Simulation summary

Formula	Symmetry	Case	Theory	Remark	Surface energy σ [J/m²]
orthorhombic WV2TiN2(100) surface	Imm2, No. 44	7.9 Å film	rev-vdW-DF2	doubtful: it includes the strain energy of another functional's geometry	2.39